HSE06 (relaxed in HSE06) run on O vacancy holding two H in amorphous InGaZnO₄, mean over sites (remark: a learned potential made the glass; not checked against measurements) finished: lowest single-hop barrier (charge 0, from two H on metals to one H on metal and a hydroxyl) = 1.34 eV, lowest single-hop barrier (charge 0, H moves among the metals) = 0.77 eV